{"compound": "barium iron oxide BaFe2O4", "space_group": "Ima2, no. 46", "system": "transition: Néel", "method": "r2SCAN+U fit to orders, Monte Carlo", "Néel temperature TN from a fit to the energies of magnetic orderings [K]": 732, "measured": "BaFe2O4 (orthorhombic, Cmc21): Néel temperature 880 K"}